A sheet of ScBr3 in R-3 (4 layers) was studied in HSE06+D3 (remark: doubtful: the cell may not be fully relaxed), where its calculated minimum vertical band gap equals 4.526 eV. In experiments on bulk ScBr3 (R-3), the optical gap is 3.5 eV (p to d band edge, approximate, optical absorption).
The neutral selenium self-interstitial (Se_i) in TiMo3Se5Te3 in P1, triclinic (24-atom cell) was studied in r2SCAN meta-GGA, where its mean density of states in a window of roughly ±0.4 eV centred on E_F equals 0.348 states/eV per atom.
The (11-20) surface plane of Al4N3P in P3m1, trigonal (4.9 Å film) was studied in GGA-PBEsol, where its electron affinity χ equals 3.72 eV.
Within LAK, the (11-20) surface plane of LiMgH3 in R-3, rhombohedral (5.0 Å film) (remark: doubtful: it includes the strain energy of another functional's geometry) is found to have a surface energy of 0.58 J/m².
Within GGA-PBEsol, the (11-20) surface plane of Ti4InBiN2 in P-6m2, hexagonal (6.4 Å film) is found to have a surface energy of 1.55 J/m².
Within HSE06 hybrid DFT, a neutral strontium-site vacancy (V_Sr) (site 2 of 2) in Sr3ScIn12 in P4/mmm, tetragonal (32-atom cell) is found to have a mean density of states in a window of roughly ±0.4 eV centred on E_F of 0.450 states/eV per atom.
Within r2SCAN meta-GGA, chromium incorporated on the niobium sublattice (Cr_Nb) in Ta2NbSb in P42/mmc, tetragonal (1 in 8) is found to have a cell parameter a of 5.271 Å, a c-axis length of 5.225 Å, an average bond length at the dopant site (14 nearest neighbors) of 3.035 Å and a relative change in volume per atom of -1.021 %.
The (11-20) surface plane of Cd3Hg2Se5 in R3m, rhombohedral (8.6 Å film) was studied in r2SCAN meta-GGA, where its surface energy equals 0.28 J/m².
VAl12 in Im-3 was studied in PET-OMat-S (machine-learned potential), where its bulk modulus B equals 79 GPa.
Within DFT-LDA, MnAg7AuCu2 in Cm, monoclinic is found to have a calculated bandgap of 0.00 eV.
Within GGA-PBEsol, AuCd2GaO4 in Aem2, orthorhombic is found to have a formation energy from the elements of -0.95 eV per atom.
Bi2SSe2 in R3m, rhombohedral was studied in DFT-LDA (remark: doubtful), where its direction-averaged hole mass m_h (harmonic mean) equals 1.303 m₀.
Platinum incorporated on the palladium sublattice (Pt_Pd) in a sheet of FePd2O6 (1 in 8) was studied in r2SCAN meta-GGA (remark: doubtful: the cells may be in different spin or electronic states, so their differences needn't come from the stated change), where its substitution energy equals -0.90 eV.
A neutral S vacancy (site 2 of 4) in KCr5S8 in C2/m (28-atom cell) was studied in GGA-PBEsol (remark: not the ground state; doubtful: the moment doesn't fit the electron count, so bands are partly filled on this k-mesh), where its total magnetic moment per cell equals 29.87 μB and its largest single-site spin moment (m_max) equals 2.848 μB.
Selenium incorporated on the magnesium sublattice (Se_Mg) in wurtz-stannite MgCu2SiS4 (1 in 4) was studied in ωB97X, where its calculated largest spacing between adjacent energy levels near the Fermi level equals 6.942 eV and its calculated occupied-unoccupied gap equals 6.942 eV. When undoped MgCu2SiS4 (orthorhombic, Pmn21) is measured, the band gap is 3.2 eV.
Within r2SCAN meta-GGA, the (101) surface of CaLa2Cu2O6 in I4/mmm (11.1 Å film) is found to have a mean density of states in a window of roughly ±0.2 eV centred on E_F of 0.249 states/eV per atom.